Simulation summary

At the RPBE//r2SCAN+rVV10 level, the reaction Y(acac)2* + F* + Hacac(g) → Y(acac)3* + HF(g) at the added Y atom (originally bonded to 6 F) on YF3(010) with an extra YF3 formula unit (in-plane supercell area: 1.66 nm2) (remark: not checked against measurements) shows a ΔE_uptake of the ligand of 1.05 eV. According to PBE0-D3(BJ)/SMD//B3LYP-D4 with no outer waters, the aqueous conversion of [Y(C6H4O2)2(H2O)4]⁻ (square antiprismatic, singlet, ligand bound by 4 phenolic O) to [Y(C6H4O2)2(H2O)3]⁻ (pentagonal bipyramidal, singlet, ligand bound by 4 phenolic O) (balanced by liquid water; ligand, in any protonation state: catecholate) (remark: not checked against measurements) has a ΔG° at 25 °C of -12.4 kJ mol⁻¹.